Computed values

phonons alone in r²SCAN, at 300 K predicts that orthorhombic VCr3SiB4 (space group Imm2, no. 44) (spin-orbit: if heavy) has a phonon-limited resistivity at 300 K in r2SCAN, with any correction for spin-orbit coupling of 29.56 μΩ cm and a mean free path of electrons at 300 K in r2SCAN, with any correction for spin-orbit coupling of 6.7 nm. r²SCAN's bands fitted to HSE06's (with spin-orbit coupling) gives orthorhombic RuTe2 (temperature: 600, bands: hse06, doping: 21) a band gap of the bands used, in HSE06 with spin-orbit coupling, negative for an overlap of 0.97 eV. r2SCAN gives a (010) slab of monoclinic GeSiB2As4O13 (space group P21, no. 4) (remark: may be polar) a surface energy of 0.7 J/m2. AMSET without the carriers' screening of phonons (r²SCAN's bands fitted to HSE06's, with spin-orbit coupling) gives Te7S (space group P3221) (temperature: 600, bands: hse06, carriers: electrons, doping: 19) a mobility of electrons at 600 K by AMSET of 181 cm²/(V s), a mobility of electrons at 600 K by AMSET along the second-best axis of 143 cm²/(V s), a share of polar phonons in the pure crystal's scattering of electrons at 600 K of 79 %, a rate at which polar phonons scatter electrons in the pure crystal at 600 K of 27.0 per ps, a mobility with 10¹⁹ electrons per cm³ at 600 K by AMSET of 139 cm²/(V s) and a conductivity with 10¹⁹ electrons per cm³ at 600 K by AMSET of 223 S/cm. HSE06 gives orthorhombic Sc2Sn3TeO12 (space group Cmm2, no. 35) a theoretical least direct gap of 3.39 eV. r²SCAN's bands fitted to HSE06's (with spin-orbit coupling) gives triclinic Y2Sc2Te3Se2S2 (space group P-1, no. 2) (temperature: 600, bands: hse06, carriers: holes, doping: 19) a band gap of the bands used, in HSE06 with spin-orbit coupling of 0.59 eV. r²SCAN+U predicts that Pr2Cu2O5 (space group Pbam) has a bulk modulus of 125 GPa. r²SCAN, for the best-conducting or the mean polarisation gives Li3BeC2 (space group Cm) (remark: above a zero of ε1 at 1.53 eV that is too damped to count) an energy of the lowest plasmon for the best-conducting or the mean polarisation of 15.07 eV. r²SCAN+rVV10 gives ZnSiAs2 (space group Pmc21) a volume of 21 Å³/atom. r²SCAN+rVV10 gives monoclinic Ag3SnGe3SiP6 (space group Cm, no. 8) a net magnetic moment of 0.0 μB/atom. r2SCAN gives cubic CaCo2 (space group Fd-3m, no. 227) a net magnetic moment of 0.9 μB/atom. r2SCAN predicts that the (10-12) surface of ZrAg2 (space group P6/mmm) has a work function of 3.8 eV. r²SCAN+U predicts that a (21-30) slab of hexagonal CuRhO2 (space group P63/mmc, no. 194) has a surface energy of 1.5 J/m2. HSE06 predicts that MgCdZn2Te4 (space group Cm) (carriers: both) has a least vertical distance from the holes' band to the next, near its edge, in HSE06 of 0.05 eV and a greater of the two carriers' density-of-states masses in HSE06 of 0.53 mₑ. r²SCAN+rVV10 predicts that tetragonal KCu2Se2 (space group I4/mmm, no. 139) has a shear modulus of 17 GPa and a Young's modulus of 46 GPa. r2SCAN gives tetragonal BN (space group P42/mmc, no. 131) a formation energy of 0.0 eV/atom. In experiments on BN (hexagonal, P63/mmc), the formation enthalpy is -254.4 kJ/mol, or -1.318 eV/atom (298 K).